Task: estimate the DFT-HSE06 result for an O vacancy (charge +1; the missing O was bonded to 3 Ga; nearest metals Ga at 1.7 Å, Ga at 1.7 Å, Ga at 1.9 Å, Ga at 3.2 Å and Zn at 3.3 Å) in amorphous Ga-Zn-O with Ga:Zn = 5:1 (remark: not checked against measurements; a learned potential made the glass).
Answer: energy relative to the average of the two neighboring charge states (positive if this form is never stable) 1.03 eV

Q: What does DFT-HSE06 give for interstitial H (charge 0; as H on metal; nearest metals Zn at 1.8 Å, Zn at 2.7 Å, Ga at 3.0 Å, Ga at 3.3 Å and Ga at 3.3 Å) in amorphous-phase InGaZnO$_4$ (remark: not checked against measurements; a learned potential made the glass)?
A: The energy gained per defect on disproportionation into the two neighbouring charge states, positive if this form is never stable, hydride only at -1 is 1.95 eV.

Q: What does DFT-HSE06 give for interstitial H (charge 0; as H on metal; nearest metals Ga at 1.8 Å, In at 2.0 Å, Zn at 2.4 Å, In at 2.5 Å and Ga at 2.8 Å) in In-Ga-Zn oxide (amorphous, 3:2:1 metal atomic ratio) (remark: not checked against measurements; a learned potential made the glass; the structure isn't a minimum in HSE06)?
A: The energy gained per defect on disproportionation into the two neighbouring charge states, positive if this form is never stable, hydride only at -1 is 2.95 eV.

Q: What does DFT-HSE06 give for an O vacancy holding one H (charge 0; as H on metal; the missing O was bonded to 1 In, 1 Ga and 2 Zn; nearest metals Zn at 1.8 Å, Ga at 1.9 Å, Zn at 2.1 Å, In at 2.6 Å and Zn at 3.3 Å) in In-Ga-Zn oxide (amorphous, 4:2:3 metal atomic ratio) (remark: not checked against measurements; a learned potential made the glass; it may ionize in a larger cell)?
A: The energy relative to the average of the two neighboring charge states (positive if this form is never stable) is 0.45 eV.

Task: estimate the DFT-HSE06 result for an O vacancy holding one H (charge 0; as H on metal; the missing O was bonded to 2 Ga and 1 Zn; nearest metals Zn at 1.6 Å, Ga at 2.0 Å, Ga at 2.6 Å, Ga at 3.2 Å and Zn at 3.2 Å) in amorphous Ga-Zn-O with Ga:Zn = 1:2 (remark: not checked against measurements; a learned potential made the glass; it may ionize in a larger cell).
Answer: energy relative to the average of the two neighboring charge states (positive if this form is never stable) 1.12 eV

Task: estimate the DFT-HSE06 result for an O vacancy holding one H (charge 0; as H on metal; the missing O was bonded to 3 Ga; nearest metals Ga at 1.9 Å, Ga at 2.1 Å, Ga at 2.1 Å, Ga at 3.1 Å and Ga at 3.6 Å) in amorphous-phase Ga$_2$O$_3$ (remark: not checked against measurements; a learned potential made the glass).
Answer: energy relative to the average of the two neighboring charge states (positive if this form is never stable) 1.09 eV